Computed values

- C40 HfSn$_{2}$: DFT (r2SCAN) ε$_{2}$^inter(3 eV) 16, ε$_{2}$^inter(5 eV) 14